Calculated properties

When the gas-phase ion-pair formation e⁻ + BMe2(StBu) → BMe(StBu)⁺ + CH3⁻ + e⁻ is calculated with PBE0-D3(BJ)//ωB97X-D3(BJ) (remark: not checked against measurements), the thermochemical threshold at 0 K is 10.18 eV.
When a Zn atom (bonded to 5 O; to 4 O without the defect; 2.97 Å from the defect) at an O vacancy (charge +2; the missing O was bonded to 1 In, 1 Ga and 2 Zn; nearest metals Zn at 1.8 Å, In at 2.3 Å, Zn at 2.5 Å, Zn at 3.0 Å and Ga at 3.1 Å) in amorphous 1:1:2 indium-gallium-zinc oxide is calculated with r²SCAN (remark: not checked against measurements; a learned potential made the glass; includes a lasting rearrangement of the glass; without the cell's charged background, about 0.2 eV higher per unit of positive charge; with the core hole its sign may differ), the initial-state ΔBE(Zn 1s) vs. the Zn mean in the defect-free film is 0.02 eV and the Zn 1s binding energy shift without final-state effects, relative to the same atom in the absence of the defect is -0.22 eV.
We ran HSE06 on r²SCAN geometries on 3C-SiC (F-43m) with As on 3.7% of the C sites (1.8×10²¹ cm⁻³) (periodic array of neutral dopants, at the undoped r2SCAN lattice, no spin-orbit coupling) (remark: not checked against measurements) and found that its E_v(doped) − E_v(undoped) for the lowest sublevel of the split edge is -0.512 eV, its spectral weight (SW) of the lowest of the levels split from the top of the valence band is 18 %, its energy shift upon doping of the second-lowest component of the split valence band maximum is 0.139 eV and its share of the valence-band-edge spectral weight in the second-lowest split level is 80 %.
When the MoCl3(OH) + Cl⁺ dissociation channel of isolated MoCl4(OH)⁺ is calculated with ωB97M-V//ωB97X-D3(BJ) (remark: not checked against measurements), the dissociation energy at 0 K is 5.83 eV.
When the gas-phase dissociation GaMe2(OSiH3)⁻ → GaMe(OSiH3)⁻ + CH3 is calculated with ωB97M-V//ωB97X-D3(BJ) (remark: not checked against measurements), the dissociation energy at 0 K is 1.70 eV.
We ran optB88-vdW//rev-vdW-DF2 on CoCp(CO)2 adsorbed on Si-terminated CoSi2(111) (remark: the same calculation in rev-vdW-DF2 missed its lab check) and found that its adsorption energy E_ads (negative = bound) is -1.33 eV and its E_f (vs. Co(s), CH4(g), H2O(g), H2(g)) is 8.24 eV.
We ran RPBE//rev-vdW-DF2 on the loss of CH3* from Al(CH3)* to leave Al* on the Mo(110) facet (remark: the saddle is mainly another motion than the bond's breaking) and found that its forward activation barrier from the adsorbed reactant is 1.00 eV.
We ran LDA on HfO2:Sm (18.8 cat%) in the monoclinic P21/c phase with compensating V_O on 4.69% of sites (unstressed, disorder represented by a single Hf26Sm6O61 quasirandom cell) (remark: not checked against measurements) and found that its shortest pseudocubic lattice parameter is 5.151 angstrom, its median of the three pseudocubic lattice parameters is 5.172 angstrom and its largest pseudocubic lattice parameter is 5.278 angstrom.
We ran r²SCAN on the V_{S}-V_{S} complex in 2H-MoS2 (2H polytype, at the measured lattice, charge 0, atom: S with 3 Mo at 2.38 to 2.44 Å, 3.1 Å from the defect) (remark: the vacancy's electrons may be shared out unevenly) and found that its S Bader charge q (ground state) is -0.62 e and its defect-induced change in the Bader charge on sulfur is 0.00 e.
When the aqueous cleavage of the Si-O bond of SiF3-OSi(CH3)3 (a cluster model of a silylated oxide or low-k film) by OH⁻ (3 further explicit waters, etchant at 1 mol/L, associative path) is calculated with LC-ωPBE-D3(BJ)/SMD//B3LYP-D4 (remark: this method missed its lab check), the free energy of the pre-reaction complex with respect to the isolated reactants at 25 °C is 36.7 kJ mol⁻¹, the G_rel of the 1st intermediate (adduct, T = 25 °C, referenced to separated reactants) is -60.8 kJ mol⁻¹, the Gibbs free energy of TS2 (Si–O bond formation) relative to the separated reactants at 25 °C is -21.8 kJ mol⁻¹, the ΔG of the second intermediate vs. separated reactants (adduct, 25 °C) is -25.0 kJ mol⁻¹, the G(TS3, 2 H transfers) − ΣG(isolated reactants) at 25 °C is 11.1 kJ mol⁻¹ and the G(INT3, adduct) − G(separated reactants) at 25 °C is -12.6 kJ mol⁻¹.
When an O atom (bonded to C, and to Si of the surface) of intact adsorbed EtCOOH on dehydrated a-SiO2 surface carrying free OH groups (1.4 per nm²) alongside strained, exposed Si atoms (adsorption density 0.69 nm⁻²) is calculated with HSE06 ΔSCF on r²SCAN+rVV10 geometries (remark: its lab check passed, but had no case like this; one small patch, and a learned potential made the glass; the surface is metastable, as it has a lower form; at best metastable, as a reacted form is lower), the O 1s BE (vs. E_vac of the adsorbate-free surface, one-point calibration to experiment) is 539.74 eV and the ΔE_B(O 1s) relative to the substrate line is 1.58 eV.
When an O atom (neighbours Zn at 1.98 Å (which has 5 O), Zn at 2.00 Å (4 O), Zn at 2.01 Å (4 O), Zn at 2.01 Å (4 O); 2.49 Å from the defect) at interstitial H (charge 0; as H on metal; nearest metals Zn at 1.8 Å, Zn at 1.8 Å, Zn at 2.7 Å, Zn at 2.9 Å and Zn at 2.9 Å) in amorphous oxide of Ga and Zn in the atomic ratio 1:5 is calculated with LAK on r²SCAN geometries (remark: a learned potential made the glass; this form is never the stable one in HSE06), the s-projected atomic spin population (PAW sphere) is 0.004 electrons and the n_p↑ − n_p↓ within the atomic PAW sphere is 0.114 electrons.
When gaseous Ta(NtBu)Br3 (name: tribromo(tert-butylimido)tantalum) is calculated with PBE0-D3(BJ)//ωB97X-D3(BJ) (remark: not checked against measurements), the ionisation energy (vertical) is 9.16 eV, the adiabatic ionization energy (AIE) is 8.78 eV, the electron affinity (vertical) is 1.01 eV, the EA (adiabatic) is 1.32 eV and the first VDE of the corresponding monoanion is 1.79 eV.
We ran LDA on rescaled PBEsol geometries on the [001]-oriented step edge on the (110) face of RuAl (space group Pm-3m) (unreconstructed single-layer step, vicinal (320) surface, terrace width 10.5 Å, second most stable edge termination in PBEsol at mid-range chemical potentials, lowest-coordinated atom Ru (CN 8), deficit of 0.5 Al atoms per period relative to bulk and terraces) (remark: such dipoles came out smaller than the few measured ones) and found that its dipole moment per step-edge period μ_step (positive for a work function decrease) is 0.121 D.
We ran PBEsol on HSE06 geometries on the V_{O}-V_{O} complex in cubic Y2O3 (q = +1, S = 1/2, approximately C2 symmetry) and found that its total spin population on the O atoms is 0.18 electrons and its total spin population on the Y atoms is 0.82 electrons.
We ran r²SCAN + T-matrix and Boltzmann transport on the Mg_{i} defect in zinc-blende BP (defects of charge +2, ignoring scattering from mobile carriers) (remark: this method missed its lab check on dopants that give free carriers) and found that its phonon thermal conductivity at 300 K and a defect density of 1 × 10¹⁷ cm⁻³ is 472 W m⁻¹ K⁻¹, its lattice thermal conductivity (LTC) with 1 × 10^18 defects/cm^3 at T = 300 K is 465 W m⁻¹ K⁻¹, its k_L (300 K, defect conc. 1e19 cm⁻³) is 410 W m⁻¹ K⁻¹, its lattice thermal conductivity at 300 K for a defect concentration of 1 × 10²⁰ cm⁻³ is 241 W m⁻¹ K⁻¹ and its lattice thermal conductivity (LTC) with 1 × 10^21 defects/cm^3 at T = 300 K is 95.0 W m⁻¹ K⁻¹.
We ran LDA on ZrO2, polar orthorhombic Pca21 structure, O sublattice 3.12% vacant with no charge compensation ((001)-oriented film, 0% biaxial strain, Zr32O62 supercell) (remark: not checked against measurements) and found that its mean strain-clamped static permittivity, electronic plus ionic is 24.5, its film k value (static, out-of-plane, fixed strain) is 25.3, its ε_∞ (mean) is 6.09, its long-axis (a) static dielectric constant, strain-clamped is 21.8, its static dielectric constant along b at fixed strain is 26.5 and its ε_33^S (static, polar axis c) is 25.3.
We ran ωB97M-V//ωB97X-D3(BJ) on the gas-phase dissociative ionization e⁻ + Ta(OEt) → Ta + OEt⁺ (rearranged) + 2 e⁻ (remark: not checked against measurements; includes a large, rough spin-orbit shift; an atom's spin-orbit lowering may be too small) and found that its thermochemical threshold at 0 K is 10.49 eV.
When the reaction N-H* + HfCp(NMe2)3 → N-Hf(C5H5)(NMe2)2* + HNMe2 (HfCp(NMe2)3 = (cyclopentadienyl)tris(dimethylamido)hafnium) on amorphous Si3N4 with 4.3 F and 4.3 NH per nm² (1.16 nm² cell, gas at 10 Pa) is calculated with transition-state theory on r²SCAN+rVV10 (remark: this method missed its lab check on sticking probabilities; crowded by its periodic images; its edge-sharing tetrahedra may be unusually reactive; one patch of a glass that a learned potential made; other bonds change too; the adsorbed molecule has a nearly broken bond; the slab has a lower form), the log10 of the site-normalized net reaction rate in s⁻¹ at 150 °C, with competing channels neglected is -1.4, the log10 of the site-normalized net reaction rate in s⁻¹ at 250 °C, with competing channels neglected is -2.3, the log10 of the site-normalized net reaction rate in s⁻¹ at 350 °C, with competing channels neglected is -2.9 and the log10 of the site-normalized net reaction rate in s⁻¹ at 450 °C, with competing channels neglected is -3.3.
When a surface Ga atom (bonded to 3 O, and to N of the adsorbate; 1.2 Å below the adsorbate-free surface's top heavy atom) beside the adsorbed product of the step O-Zr(NEtMe)3* + H2O → O-Zr(NEtMe)2(OH)* + HNEtMe (earlier: Zr(NEtMe)4 binds at O-H and loses NEtMe as HNEtMe) on amorphous InGaZnO4 with 6.9 OH per nm² (coverage 0.86 per nm²) is calculated with HSE06 ΔSCF on r²SCAN+rVV10 geometries (remark: its lab check passed, but had no case like this; one small patch, and a learned potential made the glass; the surface is metastable, as it has a lower form; the product may have lower forms), the ΔE_B(Ga 2p3/2) relative to the substrate line is 0.34 eV.
We ran r²SCAN + T-matrix and Boltzmann transport on the P_{i} defect in 4H-SiC (4H host, orientation-averaged, 1×10²⁰ defects per cm³ in charge state +3, scattering by free electrons and holes omitted) (remark: this method missed its lab check on dopants that give free carriers; the defect's scattering is probably a little low) and found that its κ_L reduction at 300 K is 42 % and its 300 K thermal resistivity rise due to defects is 1.7 m K/kW.
When MoAl4 (space group Cm) is calculated with optB88-vdW//rev-vdW-DF2, the formation enthalpy is -0.26 eV atom⁻¹.
We ran LAK on r²SCAN geometries on an O atom (bonded to 3 In; 3.03 Å from the defect) (the higher in coupling of 2 such) at an O vacancy (charge 0; the missing O was bonded to 4 In; nearest metals In at 1.6 Å, In at 1.8 Å, In at 2.2 Å, In at 2.5 Å and In at 3.6 Å) in amorphous In2O3 (remark: such values missed their lab check; a learned potential made the glass) and found that its ¹⁷O quadrupole coupling constant (C_Q) is 3.48 MHz.
We ran vdW-DF2 on OH adsorbed on TiN(111), with a full layer of O in the places of the next N, and H on one O in three (coverage 1.08 per nm², intact) (remark: an idealized termination; at best metastable, as a reacted form is lower in r2SCAN+rVV10; a bond of the surface opens) and found that its length of the shortest adsorbate-to-surface O-Ti bond is 1.85 angstrom.